Within HSE06+D3, Ca₂In₂SeS₄ (P3̄m1, No. 164) is found to have a formation enthalpy of -1.43 eV per atom.
Within r2SCAN meta-GGA, thorium digermanide (Cmcm, No. 63) is found to have a density ρ of 8.86 g/cm³, an E_compound − E_competing phases of 23 meV per atom, a cohesive energy Ec of 5.22 eV per atom and a DOS at the Fermi level of 0.33 per eV per atom. Experiment gives ThGe2 (Cmcm) a density of 8.66 g/cm³ (ZrSi2 type, X-ray).
Within r2SCAN meta-GGA, Y₃Pt (Pnma, No. 62) is found to have a largest atom-resolved magnetic moment of 0.06 μB, a μ_0M_s of 0.06 T, an abs(P(EF)) of 16 % and an energetic preference for ferromagnetism over the lowest-lying alternative ordering of 8 meV per magnetic atom.
Ca₂ZrO₄ (Pbam, No. 55) was studied in ensemble Monte Carlo (on r²SCAN's valleys corrected by HSE06), where its drop in electron drift velocity from its peak to its value at twice the peak field equals 21 %, its peak drift velocity vp of electrons equals 1.37 10⁷ cm/s, its electric field to reach 90% of the maximum electron drift velocity equals 1200 kV/cm, its μe along the field (Monte Carlo) equals 45 cm²/(V s), its field strength at which the electron drift velocity vd peaks equals 2000 kV/cm and its mean electron energy ⟨E⟩ (F = 300 kV/cm) equals 0.053 eV.